At the optB88-vdW//r2SCAN+rVV10 level, the reaction F* + H2 → H* + HF on TiN(111), with a full layer of F in the places of the next N (0.93 nm² cell) (remark: not checked against measurements; the gaseous product is hardly bound there) shows a reaction energy with the products still adsorbed, referenced to the separated reactants of 1.84 eV.